When an N vacancy near the interface of Al₀.₅Ga₀.₅N strained in-plane to the GaN(0001) lattice (GaN side of interface 1, the Ga-face (0001) of GaN facing Al₀.₅Ga₀.₅N, 1.6 Å in, 4 Ga neighbours) is calculated with DFT-HSE06 (remark: one site in one model; this method missed its lab check), the a_iso (69Ga, atom with the most spin, q = 0) is 851.5 MHz.
We ran DFT-HSE06 on near-interfacial oxygen vacancy in the Al₂O₃/Al₀.₂₅Ga₀.₇₅N(0001) system (depth 0.8 Å in the amorphous Al₂O₃ from interface 1 (Ga-polar (0001) Al₀.₂₅Ga₀.₇₅N/a-Al₂O₃), site with 2 Al and 1 Ga neighbours) (remark: one site in one model; this method missed its lab check) and found that its a_iso (69Ga, atom with the most spin, q = +1) is 1470.3 MHz.
When an N vacancy with added OH near the interface of Si3N4 on the polar faces of GaN (1.4 Å into the GaN from interface 1, the Ga face, (0001), of GaN against Si3N4) is calculated with DFT-HSE06 (remark: one site in one model; the passivant doesn't stay bonded at the defect; this method missed its lab check), the a_iso (69Ga, atom with the most spin, q = +1) is 1606.4 MHz.
When an N vacancy with added 2 F near the interface of SiO2 on the polar faces of Al0.25Ga0.75N (1.3 Å into the Al0.25Ga0.75N from interface 1, the metal face, (0001), of Al0.25Ga0.75N against SiO2) is calculated with DFT-HSE06 (remark: one site in one model; its depth differs with its charge; this method missed its lab check), the a_iso (69Ga, atom with the most spin, q = -2) is 4348.3 MHz.
When an N vacancy near the interface of SiO2 on the polar faces of GaN (5.9 Å into the GaN from interface 2, the N face, (000-1), of GaN against SiO2, at a site bonded to 4 Ga) is calculated with DFT-HSE06 (remark: one site in one model; this method missed its lab check), the a_iso (69Ga, atom with the most spin, q = +2) is 108.6 MHz.
We ran DFT-HSE06 on V_Ga near the interface of Al₂O₃ with the As-terminated (001) face of In₀.₅Ga₀.₅As (8.4 Å toward the In₀.₅Ga₀.₅As interior from interface 2, at the lower, As-terminated (001) face of In₀.₅Ga₀.₅As against Al₂O₃, 4 As neighbour shell) (remark: one site in one model; the defect moves or rebonds away from this site; this method missed its lab check) and found that its a_iso (69Ga, atom with the most spin, q = 0) is 1821.4 MHz.